DFT results

CoAg [P-3m1], Fe substituting for Co (3-fold site), 6.25% Fe | OFR2 (remark: doubtful: differences from other cells or methods may come from unequal k-meshes, smearings or other settings) | spin polarization P close to the Fermi level: -57.00 % | net spin magnetisation per cell: 28.41 Bohr magnetons
Ti5Ru4Al [P4/mmm], (110) surface, 4.3 Å film | DFT-r2SCAN | surface energy γ: 2.3 J m⁻²
intermetallic Pt₈GaCu₇ [P2/m, monoclinic], large pair separation | DFT-PBEsol (remark: doubtful: the cell, or its vacuum, may be too small for this result) | pair binding energy (negative = bound): 0.084 eV
MoWSeTe₃ [P3m1, trigonal], antimony incorporated on the tungsten sublattice (next to 6 Se), 12.5% Sb doping | rVV10 (remark: doubtful) | net spin magnetisation per cell: 0.141 Bohr magnetons | largest on-site spin moment: 0.030 Bohr magnetons
thallium gallium selenide (TlGaSe₂) [I4/mcm, tetragonal], (100) face, 11.9 Å slab | MS1 | conduction band minimum below the vacuum level: 5.0 eV
Co2AlSi2 [P-3m1], (10-10) surface, 10.1 Å film | v2-sregTM | near-Fermi-level density of states (DOS, window half-width ≈ 0.2 eV): 0.510 states/eV per atom
Ti3Ga2N [P4132], (001) surface, 10.2 Å film | SOGGA (remark: doubtful: it includes the strain energy of another functional's geometry) | surface energy γ: 2.4 J m⁻²
CdHgZn2Te4 [Pm] | DFT-r2SCAN | unit cell dimension a: 7.395 Å | lattice constant b: 4.463 Å | unit-cell parameter c: 7.725 Å
lanthanum scandium zirconium arsenide (La₂ScZrAs₄) [P2/m, monoclinic], neutral zirconium vacancy, 32-atom supercell | HSEsol | near-Fermi-level density of states (DOS, window half-width ≈ 0.4 eV): 0.165 states/eV per atom
AgYOSe [R3̄m, rhombohedral] | DFT-HSE06 | unit cell dimension a: 3.990 Å | unit-cell parameter c: 32.45 Å | ρ: 6.497 g/cm3 | mean distance to the closest neighbouring atom: 2.425 Å | shortest interatomic distance: 2.198 Å
TiNb7 [I4/mmm], Hf substituting for Nb (site 1 of 3), 1 in 28 | DFT-HSE06 | substitution energy E_sub: 0.4 eV
CaAg2GeF8 [Cmmm], (010) surface, 11.4 Å film | HISS | ionization potential: 8.2 eV
intermetallic WPt₂Cu [P4/mmm, tetragonal] | DFT-r2SCAN | near-Fermi-level density of states (DOS, window half-width ≈ 0.2 eV): 0.426 states/eV per atom | average vF: 6.134 10⁵ m/s
AuAgRbCsSSe [P1, triclinic] | PET-MAD-S 1.6 (machine-learned potential) | alloy formation enthalpy from the Amm2 parent compounds CsRbAg₂SSe and CsRbAu₂SSe: -14.70 meV atom⁻¹
beryllium cadmium telluride (BeCd₂Te₃) [Cmc2₁, orthorhombic] | GLLB-SC | me*: 0.13 m0
TiIr2 [Cmmm], (010) surface, 11.8 Å film | optB88-vdW | vacuum work function: 4.6 eV
Mg2AgAlS4 [I-42m] | DFT (LDA) | me*: 0.23 m0
AgGaO2 [Pna21] | DFT-r2SCAN | calculated band gap: 0.7 eV; vs experiment: band gap 2.1 eV (β)
intermetallic La₂Pt₅Zn₅ [Pmmm, orthorhombic], neutral lanthanum vacancy (next to 6 Pt and 12 Zn), 24-atom supercell | DFT-PBEsol | near-Fermi-level density of states (DOS, window half-width ≈ 0.4 eV): 0.420 states/eV per atom
CsCl-type CoSi [Pm-3m], Au substituting for Co, 12.5% Au | DFT-HSE06 | near-Fermi-level density of states (DOS, window half-width ≈ 0.4 eV): 0.252 states/eV per atom | spin polarization P close to the Fermi level: 28.95 % | net spin magnetisation per cell: 7.472 Bohr magnetons | largest on-site spin moment: 1.221 Bohr magnetons
zirconium tin oxide (ZrSnO₄) [I4₁/a, tetragonal] | DFT-HSE06 | calculated band gap: 5.1 eV
Al₃GaN₃As [P3m1, trigonal], neutral nitrogen vacancy (next to 1 Al and 3 Ga), 32-atom supercell | DFT-r2SCAN | near-Fermi-level density of states (DOS, window half-width ≈ 0.4 eV): 0.122 states/eV per atom
Li4ZnN2 [R-3m], neutral Li-on-Zn antisite, 28-atom cell, from the pure elements | SevenNet-l3i5 (machine-learned potential) | defect formation energy: 0.8 eV
VCoNi2Si5 [Imm2], (100) surface, 5.7 Å film | DFT-r2SCAN | surface energy γ: 1.9 J m⁻²